Calculations on SiCl4 + SiH2Cl2 → SiHCl2SiCl3 + HCl (silylation, gas phase) with transition-state theory with Eckart tunneling on PW6B95-D3(BJ)//ωB97X-D3(BJ) (remark: not checked against measurements) yield a base-10 logarithm of the limiting high-pressure rate constant k∞ in cm³ molecule⁻¹ s⁻¹ at 100 °C of -51.1, a base-10 logarithm of the limiting high-pressure rate constant k∞ in cm³ molecule⁻¹ s⁻¹ at 200 °C of -43.3, a base-10 logarithm of the limiting high-pressure rate constant k∞ in cm³ molecule⁻¹ s⁻¹ at 300 °C of -38.1 and a base-10 logarithm of the limiting high-pressure rate constant k∞ in cm³ molecule⁻¹ s⁻¹ at 400 °C of -34.5.

With optB86b-vdW on r²SCAN geometries, we obtain for Co replacing Al in NiAl (Pm-3m) (rich limits from the elemental reference phases or the onset of spontaneous vacancy formation, neglecting secondary compound phases) (remark: not checked against measurements) an E_sol(Co), Ni-rich, μ_Co = E_bulk(Co) of 0.42 eV and an E_sol(Co), Al-rich, μ_Co = E_bulk(Co) of 1.49 eV.

With detailed balance with unit sticking on rev-vdW-DF2, we obtain for Si(CH3)3(OC(CH3)(CHC(CH3)(O))) adsorbed on the Ru(0001) surface (remark: this method missed its lab check on binding energies) a log₁₀ of the desorption rate coefficient in s⁻¹ at 200 °C of -6.3, a log₁₀ of the desorption rate coefficient in s⁻¹ at 300 °C of -1.6 and a log₁₀ of the desorption rate coefficient in s⁻¹ at 400 °C of 1.7.

With DD-PBE0 on HSE06 geometries, we obtain for Cu replacing Si in α-quartz SiO2 (charge 0, spin 3/2, about C2 symmetry, nucleus: Si with 4 O at 1.61 Å, 5.84 Å from the atom with the most spin, mean of 2 alike) an atomic spin population (Voronoi partitioning) of 0.001 electrons.

Calculations on antipolar Pbca Hf0.5Zr0.5O2 co-doped with 3.12% Al and 3.12% Y on the cation sublattice and charge-compensated by 1.56% vacancies on the O sublattice (zero stress, one Hf15Zr15AlYO63 special quasirandom structure (SQS)) with PBEsol (remark: not checked against measurements) yield a minimum pseudocubic lattice parameter of 5.011 Å, a second-longest pseudocubic lattice parameter of 5.067 Å and a length of the longest pseudocubic cell edge of 5.225 Å.

Calculations on a vacancy of Hf next to interstitial H in HfO2 (Pca21) (charge -3, C1 symmetry, local vibrational mode: the 2nd highest of 2, a bend or wag of H across its bond to O) with RPBE at r²SCAN's lattice yield a harmonic wavenumber of 853 cm-1.

With HSE06 on r²SCAN geometries, we obtain for an O atom (bonded to 1 Ga and 2 Zn; 3.60 Å from the defect) at an O vacancy (charge +2; the missing O was bonded to 1 In, 1 Ga and 2 Zn; nearest metals Ga at 2.2 Å, In at 2.4 Å, Zn at 2.7 Å, Zn at 2.9 Å and Ga at 3.3 Å) in melt-quenched amorphous InGaZnO4 (quench rate 270 K/ps) (remark: such values missed their lab check; a learned potential made the glass) a nuclear quadrupole coupling constant C_Q of ¹⁷O of 5.32 MHz.

Calculations on a free-standing (101) slab of polar orthorhombic (Pca21) ZrO2 with 8 cation layers (clean slab at -1.5% equibiaxial strain, polar axis along [001], surfaces named for the initial (as-cut) polarization direction) with r²SCAN+rVV10 (remark: not checked against measurements; the film left that phase as it relaxed, and what it became depends on the search) yield an effective coordination number (ECoN) of cation layer 7 from the positive polar face of 6.1 and an effective coordination number (ECoN) of cation layer 8 from the positive polar face of 5.2.

With transition-state theory on optB88-vdW//r²SCAN+rVV10, we obtain for the reaction Hf(MeCp)2Me(OMe) → Hf(MeCp)2(OMe)* + Me* (Hf(MeCp)2Me(OMe) = methoxo(methyl)bis(methylcyclopentadienyl)hafnium) at a full inhibitor layer of butanal (bound by butanal → C4H7O* + ½ H2; 4.0 per nm²), less one molecule per cell, on clean W(110) (surface cell area 1.48 nm², p = 10 Pa) (remark: not checked against measurements; from a constrained structure, not a true saddle; the inhibitors move aside, over an unknown barrier; with estimated vibrations) a common logarithm of the forward reaction rate coefficient (per second, from the adsorbed state) at 250 °C of -20.6.

With RPBE on rescaled r²SCAN geometries, we obtain for an unsupported (100) film with a thickness of 2.96 nm, made of TiN (Fm-3m) (14-monolayer film, J ∥ [011], 300 K) (remark: not checked against measurements) a width-normalised ballistic conductance for a chemical potential shift of -0.2 eV of 42.4 G₀/nm, a width-normalised ballistic conductance for a chemical potential shift of -0.1 eV of 43.4 G₀/nm, a width-normalised ballistic conductance for a chemical potential shift of +0.1 eV of 47.1 G₀/nm and a width-normalised ballistic conductance for a chemical potential shift of +0.2 eV of 49.1 G₀/nm.

Calculations on aluminum–yttrium divacancy in Al2Y (Fd-3m) with PBEsol (remark: the same calculation in r2SCAN missed its lab check on diffusion in compounds) yield a barrier height for migration of 0.82 eV and an activation energy for diffusion (formation + migration), stoichiometric crystal at 300 °C of 4.12 eV.

With r²SCAN+rVV10, we obtain for the etch step (*Si)2(*SiF)GeF → the surface without it + GeF2(g) (GeF2 leaving, with its neighbour's F; Ge in place of the reacting Si atom) on Si(100)-(2×1), with one F on each dimer atom (1.18 nm² cell) (remark: the saddle covers only part of the step; the saddle may be that of another motion) a ZPE correction to the activation energy of -0.12 eV.

Calculations on a Zn atom (bonded to 5 O; 3.80 Å from the defect) at interstitial H (charge +1; as a hydroxyl; nearest metals Zn at 2.4 Å, Zn at 2.5 Å, In at 2.6 Å, Zn at 2.7 Å and Zn at 3.0 Å) in amorphous 1:3:2 indium-gallium-zinc oxide with LAK on r²SCAN geometries (remark: such values missed their lab check; a learned potential made the glass) yield a ⁶⁷Zn NQCC (C_Q) of 21.2 MHz.

Calculations on the gas-phase reaction GeH3(iPr) → GeH2 + C3H8 with ωB97M-V//PBE0-D3(BJ) (remark: this method missed its lab check) yield a one-step enthalpy of the transition state relative to the reactants at 298 K of 251.5 kJ mol⁻¹, a ΔG^‡ for one step at 298 K, 1 bar of 249 kJ mol⁻¹, a ΔG^‡ for one step at 500 K, 1 bar of 248 kJ mol⁻¹ and a ΔG^‡ for one step at 700 K, 1 bar of 247 kJ mol⁻¹.

Calculations on gaseous Mo(CO)3(CNMe)⁺ (cation of: tricarbonyl(methyl isocyanide)molybdenum) with ωB97M-V//ωB97X-D3(BJ) yield a multiplicity of the most stable spin state of 2.

Calculations on hydrogen interstitial (H_i) in amorphous In-Zn oxide with In:Zn = 1:1 (EF = E_CBM, μ = ½E(H2)) with r2SCAN (remark: a learned potential made the glass; not checked against measurements; some of its traps are shallow in r2SCAN, and may ionise in a larger cell) yield a formation energy spread (1σ) over sites at charge -1 of 0.53 eV and a site-to-site standard deviation of the defect formation energy (q = -1, hydride only for q = -1) of 0.34 eV.